DFT results

Compound & Space group & Method & Remark & Mixing enthalpy with respect to Pm-3m NbMn and Pm-3m NbFe [meV/atom] \\
\hline
Nb8Mn5Fe3 & Pm-3m & HISS & doubtful: it includes the strain energy of another functional's geometry & 55.98 \\